Na2Mn5Ge2O10 (space group C2); a learned potential, harmonic, on a structure that the potential relaxed and DFT didn't; lowest Γ-point optical phonon frequency from a machine-learned potential (negative if imaginary): 75 cm-1; ML-potential frequency of the top Gamma-point phonon excluding the LO shift: 850 cm-1; lowest cell-doubling zone-boundary phonon frequency (MLIP, imaginary modes shown as negative): 40 cm-1; largest imaginary phonon frequency from a machine-learning potential (given as negative, 0 if none): 0 cm-1; upper limit of the phonon spectrum predicted by an ML potential: 853 cm-1; average phonon frequency from a machine-learning interatomic potential: 339 cm-1
tetragonal Ba3Yb2O5Br (space group P4/mmm, no. 123); PET-OMat, harmonic (on a structure that the potential relaxed and DFT didn't); lowest Γ-point optical phonon frequency from a machine-learned potential (negative if imaginary): -98 cm-1; ML-potential frequency of the top Gamma-point phonon excluding the LO shift: 642 cm-1; lowest cell-doubling zone-boundary phonon frequency (MLIP, imaginary modes shown as negative): -106 cm-1; largest imaginary phonon frequency from a machine-learning potential (given as negative, 0 if none): -106 cm-1; upper limit of the phonon spectrum predicted by an ML potential: 668 cm-1
triclinic HgFe2NbO6 (space group P-1, no. 2); PET-OMat, harmonic (on a structure that the potential relaxed and DFT didn't); lowest Γ-point optical phonon frequency from a machine-learned potential (negative if imaginary): 30 cm-1; ML-potential frequency of the top Gamma-point phonon excluding the LO shift: 771 cm-1; lowest cell-doubling zone-boundary phonon frequency (MLIP, imaginary modes shown as negative): 9 cm-1; largest imaginary phonon frequency from a machine-learning potential (given as negative, 0 if none): 0 cm-1; upper limit of the phonon spectrum predicted by an ML potential: 790 cm-1; average phonon frequency from a machine-learning interatomic potential: 326 cm-1
LaZr2Zn6 (space group P6/mmm); PET-MAD, harmonic (on a structure that the potential relaxed and DFT didn't); lowest Γ-point optical phonon frequency from a machine-learned potential (negative if imaginary): 70 cm-1; ML-potential frequency of the top Gamma-point phonon excluding the LO shift: 215 cm-1; lowest cell-doubling zone-boundary phonon frequency (MLIP, imaginary modes shown as negative): -15 cm-1; largest imaginary phonon frequency from a machine-learning potential (given as negative, 0 if none): -15 cm-1; upper limit of the phonon spectrum predicted by an ML potential: 234 cm-1
tetragonal Cs2Sr(O2)2 (space group I-42d, no. 122); PET-MAD, harmonic (on a structure that the potential relaxed and DFT didn't); lowest Γ-point optical phonon frequency from a machine-learned potential (negative if imaginary): 43 cm-1; ML-potential frequency of the top Gamma-point phonon excluding the LO shift: 828 cm-1; lowest cell-doubling zone-boundary phonon frequency (MLIP, imaginary modes shown as negative): 40 cm-1; largest imaginary phonon frequency from a machine-learning potential (given as negative, 0 if none): 0 cm-1; upper limit of the phonon spectrum predicted by an ML potential: 832 cm-1; average phonon frequency from a machine-learning interatomic potential: 234 cm-1
trigonal Li3Be2Ga2F13 (space group P3, no. 143); PET-MAD, harmonic (on a structure that the potential relaxed and DFT didn't); lowest Γ-point optical phonon frequency from a machine-learned potential (negative if imaginary): 46 cm-1; ML-potential frequency of the top Gamma-point phonon excluding the LO shift: 979 cm-1; lowest cell-doubling zone-boundary phonon frequency (MLIP, imaginary modes shown as negative): -80 cm-1; largest imaginary phonon frequency from a machine-learning potential (given as negative, 0 if none): -80 cm-1; upper limit of the phonon spectrum predicted by an ML potential: 1007 cm-1
monoclinic (H3O)Cl3·H2O (space group Cm, no. 8); PET-MAD, harmonic (on a structure that the potential relaxed and DFT didn't); lowest Γ-point optical phonon frequency from a machine-learned potential (negative if imaginary): -105 cm-1; ML-potential frequency of the top Gamma-point phonon excluding the LO shift: 3756 cm-1; lowest cell-doubling zone-boundary phonon frequency (MLIP, imaginary modes shown as negative): -205 cm-1; largest imaginary phonon frequency from a machine-learning potential (given as negative, 0 if none): -205 cm-1; upper limit of the phonon spectrum predicted by an ML potential: 3766 cm-1
monoclinic Mg2AsN3 (space group Cc, no. 9); PET-MAD, harmonic (on a structure that the potential relaxed and DFT didn't); lowest Γ-point optical phonon frequency from a machine-learned potential (negative if imaginary): 164 cm-1; ML-potential frequency of the top Gamma-point phonon excluding the LO shift: 832 cm-1; lowest cell-doubling zone-boundary phonon frequency (MLIP, imaginary modes shown as negative): 104 cm-1; largest imaginary phonon frequency from a machine-learning potential (given as negative, 0 if none): 0 cm-1; upper limit of the phonon spectrum predicted by an ML potential: 881 cm-1; average phonon frequency from a machine-learning interatomic potential: 439 cm-1
cubic Na3GdO3 (space group Pm-3m, no. 221); a learned potential, harmonic, on a structure that the potential relaxed and DFT didn't; lowest Γ-point optical phonon frequency from a machine-learned potential (negative if imaginary): 136 cm-1; ML-potential frequency of the top Gamma-point phonon excluding the LO shift: 396 cm-1; lowest cell-doubling zone-boundary phonon frequency (MLIP, imaginary modes shown as negative): 75 cm-1; largest imaginary phonon frequency from a machine-learning potential (given as negative, 0 if none): 0 cm-1; upper limit of the phonon spectrum predicted by an ML potential: 595 cm-1; average phonon frequency from a machine-learning interatomic potential: 259 cm-1
tetragonal KW2O6 (space group P4/mmm, no. 123); PET-MAD, harmonic (on a structure that the potential relaxed and DFT didn't); lowest Γ-point optical phonon frequency from a machine-learned potential (negative if imaginary): 64 cm-1; ML-potential frequency of the top Gamma-point phonon excluding the LO shift: 669 cm-1; lowest cell-doubling zone-boundary phonon frequency (MLIP, imaginary modes shown as negative): 41 cm-1; largest imaginary phonon frequency from a machine-learning potential (given as negative, 0 if none): 0 cm-1; upper limit of the phonon spectrum predicted by an ML potential: 913 cm-1; average phonon frequency from a machine-learning interatomic potential: 329 cm-1
orthorhombic Pb2CuF6 (space group Cmcm, no. 63); a learned potential, harmonic, on a structure that the potential relaxed and DFT didn't; lowest Γ-point optical phonon frequency from a machine-learned potential (negative if imaginary): -86 cm-1; ML-potential frequency of the top Gamma-point phonon excluding the LO shift: 542 cm-1; lowest cell-doubling zone-boundary phonon frequency (MLIP, imaginary modes shown as negative): -176 cm-1; largest imaginary phonon frequency from a machine-learning potential (given as negative, 0 if none): -176 cm-1; upper limit of the phonon spectrum predicted by an ML potential: 558 cm-1
Tl5Zn2F13 (space group I4/mmm); PET-MAD, harmonic (on a structure that the potential relaxed and DFT didn't); lowest Γ-point optical phonon frequency from a machine-learned potential (negative if imaginary): -53 cm-1; ML-potential frequency of the top Gamma-point phonon excluding the LO shift: 507 cm-1; lowest cell-doubling zone-boundary phonon frequency (MLIP, imaginary modes shown as negative): -75 cm-1; largest imaginary phonon frequency from a machine-learning potential (given as negative, 0 if none): -75 cm-1; upper limit of the phonon spectrum predicted by an ML potential: 510 cm-1